DFT results

[r2SCAN+rVV10] amorphous phase of TiSi2O6, one NO molecule, at one cell's bottleneck, in a ring of 7 Si and 7 O atoms, centred 1.76 Å from the nearest atom of the undisturbed glass, closest contact N to O 2.48 Å (remark: a learned potential made the glass; the search can miss sites where the gas takes an electron or reacts): jump distance = 6.3 Å, net displacement of the most displaced host atom in the barrier-crossing event = 0.7 Å, energy barrier for that single jump from its higher-energy side at coarser settings = 0.79 eV, single-hop migration barrier from the deeper site (coarser settings) = 0.97 eV